Simulation summary

- Sr4CaO5 (I4/m): DFT-r2SCAN highest polar longitudinal frequency 493 cm-1
- ordered MgSe0.75S0.25 (Pm-3m, no. 221), electrons: HSE06 with spin–orbit coupling Seebeck coefficient at 600 K (doping 1e+18 per cm³) -453 μV/K, Seebeck coefficient at 600 K (doping 1e+19 per cm³) -264 μV/K, Seebeck coefficient at 600 K (doping 1e+20 per cm³) -130 μV/K
- beta-InSe: r2SCAN+rVV10 vibrational free energy (50 K) 23 meV/atom, vibrational free energy (100 K) 17 meV/atom, vibrational free energy (200 K) -9 meV/atom, vibrational free energy (298 K) -46 meV/atom, vibrational free energy (600 K) -204 meV/atom, vibrational free energy (1000 K) -473 meV/atom
- L21 Ni2HfSn: DFT-r2SCAN mean phonon frequency (Ni) 123 cm-1, mean phonon frequency (Hf) 122 cm-1, mean phonon frequency (Sn) 145 cm-1
- rhombohedral BiAlO3 (R3c, no. 161), electrons: HSE06 with spin–orbit coupling highest power factor over relaxation time (300 K) 8.1 ×10¹⁰ W/(m K² s), highest power factor over relaxation time (600 K) 22 ×10¹⁰ W/(m K² s), highest power factor over relaxation time (900 K) 39 ×10¹⁰ W/(m K² s)
- Ba3ZnON2 (P4/mmm, no. 123), holes: HSE06 with spin–orbit coupling Seebeck coefficient at 300 K (doping 1e+18 per cm³) 547 μV/K, Seebeck coefficient at 300 K (doping 1e+19 per cm³) 353 μV/K, Seebeck coefficient at 300 K (doping 1e+20 per cm³) 184 μV/K, Seebeck coefficient at 300 K (doping 1e+21 per cm³) 91 μV/K
- Ba6Y2Fe4O15 (P2/c, no. 13): r2SCAN+U and HSE06 static dielectric constant 18.4
- Sr3La3Zn2RuO12 (Cm, no. 8): r2SCAN and PBEsol+U strongest infrared line 267 cm-1, strongest infrared line's intensity 2246 km/mol, total infrared intensity 18971 km/mol, highest polar longitudinal frequency 762 cm-1
- ordered In0.75Al0.25P (P-43m, no. 215): DFT-r2SCAN band edge's slope at 300 K (conduction edge at a fixed lattice) -0.18 meV/K, band edge's zero point shift (conduction edge at a fixed lattice) -29 meV, band edge's shift at 300 K (conduction edge at a fixed lattice) -68 meV
- IrSbS (Pca21, no. 29): DFT-r2SCAN (remark: without LO-TO splitting) highest zone-center phonon frequency 365 cm⁻¹
- SrCa4S5 (C2/m), at 600 K: DFT-r2SCAN lattice thermal conductivity within one 100 nm grain (a) 3.0 W/(m K), lattice thermal conductivity within one 100 nm grain (b) 3.9 W/(m K), lattice thermal conductivity within one 100 nm grain (c) 2.8 W/(m K)
- ZnInGeAs3 (Cm, no. 8): HSE06 with spin–orbit coupling undoped Seebeck coefficient with scattering by density of states (300 K) -423 μV/K, undoped Seebeck coefficient with scattering by density of states (600 K) -209 μV/K, undoped Seebeck coefficient with scattering by density of states (900 K) -144 μV/K